DFT results

crystal; functional; remark; E_a relative to separately adsorbed reactants [eV]
conversion of surface-bound cyclo[C(CHCH)CHCHCHCHCH] to cyclo[C(CHCH)CCHCHCHCH] by O adatoms, with OH* as co-product, on Ru(10-15); rev-vdW-DF2; this method missed its lab check; 1.66
reaction MoO2Br2* + B* → MoO2Br* + BBr* on the Mo(111) surface; optB88-vdW//rev-vdW-DF2; "the same calculation in rev-vdW-DF2 missed its lab check; only an estimate, as no saddle converged; a reactant or product has no intact minimum"; 0.88